{"formula": "AsGaIn2P2", "sg": "P3m1, trigonal", "case": "(11-20) surface plane, 6.2 Å film", "xc": "DFT (LDA)", "ionization energy [eV]": 5.30}
{"formula": "Bi2O4Sr", "case": "sheet", "xc": "DFT-PBE", "ionization energy [eV]": 4.77}